Calculated properties

Crystal & Case & Theory & Remark & Result \\
\hline
thermal ALD of RuAl on Al-terminated RuAl(100) from RuCp2, then AlH3(N(CH3)3) & doses: 10 Pa for 2 s then 100 Pa for 10 s, with 5 s purges & a mean-field microkinetic model on RPBE//rev-vdW-DF2 (worse than guessing on published processes) & this model missed its lab check; the model has no sink for the precursor's carbon, so any that stays limits growth; no growth of RuAl; that may be false, as this functional puts deposition too far uphill; not yet steady & net Al growth per cycle (100 °C) 0.00 atoms/nm²; net Ru growth per cycle (100 °C) 0.00 atoms/nm² \\
thermal ALD of Al$_3$Ti on Al-terminated Al$_3$Ti(110) using TiCl$_4$, Al(CH$_3$)$_2$Cl and H$_2$ in sequence & doses: 10 Pa for 2 s then 100 Pa for 10 s then 100 Pa for 10 s, with 5 s purges & a mean-field microkinetic model on rev-vdW-DF2 (worse than guessing on published processes) & this model missed its lab check; saturation is unsure, as dense layers rebuild the surface; etching, with solid C favoured; that may be false, as this functional puts deposition too far uphill; the amount may depend on the film's assumed reach & net Al growth per cycle (400 °C) -11 atoms/nm²; net Ti growth per cycle (400 °C) -3.7 atoms/nm² \\